crystal & system & theory & remark & net Ru growth per cycle (300 °C) [atoms/nm²] \\
\hline
Ru(C$_6$H$_6$)(chd)/purge/N$_2$H$_4$/purge cycle for thermal Ru ALD on Ru(0001) & doses: 10 Pa for 2 s then 100 Pa for 10 s, with 5 s purges, chd: 1,3-cyclohexadiene & a mean-field microkinetic model on optB88-vdW//rev-vdW-DF2 (worse than guessing on published processes) & this model missed its lab check; the model has no sink for the precursor's carbon, so any that stays limits growth; self-limited growth, with solid C favoured; growth that counts as self-limited may still rise with the dose & 0.69 \\